DFT results

1. Cu2ScYO4 in P-3m1, trigonal, (0001) plane strained biaxially by -1.2%: PBEsol (remark: doubtful) harmonic average of the effective mass of holes over crystal directions 1.730 m₀
2. TeAsI in P2_1/m, monoclinic, +2.4% (100) biaxial strain, out-of-plane dimension fixed: rev-vdW-DF2 harmonic average of the effective mass of holes over crystal directions 0.559 m₀, E(ε) − E(0) 7.051 meV atom⁻¹, average in-plane stress (tensile positive) 1.394 GPa
3. CH4N2Se in P-42_1m, tetragonal: rVV10 (remark: doubtful) harmonic average of the effective mass of holes over crystal directions 2.028 m₀
4. Mg4Ge3Se5Te2 in R3m: PBEsol harmonic average of the effective mass of holes over crystal directions 0.951 m₀
5. SnK2MgS4 in P-42m, tetragonal, in the MgAg2SnS4 lattice: LDA harmonic average of the effective mass of holes over crystal directions 1.960 m₀
6. SrLi2GeSe4 in I-42m, tetragonal, P = 2 GPa: r2SCAN harmonic average of the effective mass of holes over crystal directions 0.615 m₀, median optical transition energy 5.987 eV
7. MnCdS2 in Cm, monoclinic, (100) plane strained biaxially by +1%: LDA (remark: doubtful) harmonic average of the effective mass of holes over crystal directions 0.698 m₀
8. LiSbO2 in P21/m: TM harmonic average of the effective mass of holes over crystal directions 1.047 m₀
9. C6H8B2O4 in P-1, triclinic: r²SCAN+D3(BJ) (remark: doubtful) harmonic average of the effective mass of holes over crystal directions 1.522 m₀
10. TaAg2LiSe4 in I-4, tetragonal, -3% uniaxial deformation along [100]: SG4 (remark: doubtful) harmonic average of the effective mass of holes over crystal directions 1.299 m₀
11. CBr4N2S3 in Pna2_1, orthorhombic, P = 1 GPa: rVV10 (remark: doubtful) harmonic average of the effective mass of holes over crystal directions 2.328 m₀
12. AgKC2N2 in R-3m, rhombohedral, -2% uniaxial deformation along [1-100]: PBEsol (remark: doubtful) harmonic average of the effective mass of holes over crystal directions 2.593 m₀
13. Ga2BaB2O7 in Cmcm, orthorhombic: LDA (remark: doubtful) harmonic average of the effective mass of holes over crystal directions 2.291 m₀
14. BiMgKI6 in P312, trigonal, +1.5% (0001) biaxial strain, out-of-plane dimension fixed: r2SCAN (remark: doubtful) harmonic average of the effective mass of holes over crystal directions 2.372 m₀
15. BaBi2S6 in P-31m: r2SCAN harmonic average of the effective mass of holes over crystal directions 1.919 m₀
16. AgC4N3 in Ima2, orthorhombic, P = 4 GPa: rev-vdW-DF2 (remark: doubtful) harmonic average of the effective mass of holes over crystal directions 2.653 m₀